Computed values

crystal; system; method; remark; result
a-Si3N4 slab terminated by NH2 (4.3 nm⁻²) and NH (4.3 nm⁻²); "reaction [C2H3O2]* + Hf(OiPr)4 → OiPr* + [C2H3O2]Hf(OiPr)3 (Hf(OiPr)4 = tetraisopropoxohafnium) at a full inhibitor layer of acetic acid (bound by AcOH + NH2* → C2H3O2* + NH3; 4.3 per nm²), less one molecule per cell,, 1.16 nm² cell, gas at 10 Pa"; transition-state theory on optB88-vdW//r2SCAN+rVV10; "not checked against measurements; crowded by its periodic images; from a constrained structure, not a true saddle; its edge-sharing tetrahedra may be unusually reactive; one patch of a glass that a learned potential made; the slab has a lower form; with estimated vibrations"; log k (base 10, k in s⁻¹) for the surface reaction from the adsorbed state at 250 °C -6.3
Ru on W(110)-supported pseudomorphic bilayer Ta (one adatom); -; GGA-PBEsol; "not checked against measurements; the added element's arrangement is assumed"; lowest hopping diffusion barrier 0.638 eV
the gas-phase reaction ZrMe(NMe2)3 → Zr(NMe2)3 + Me; -; ωB97M(2)//PBE0-D3(BJ); not checked against measurements; bond-breaking enthalpy at 298 K 310.4 kJ/mol
electron-induced loss of a singly charged chlorine cation from gas-phase TaFCl leaving neutral TaF and 2 free electrons; -; B2GP-PLYP-D3(BJ)//ωB97X-D3(BJ); "not checked against measurements; a ground state's spin is unsure; spin-contaminated"; minimum energy thermochemically required for the reaction at 0 K 17.94 eV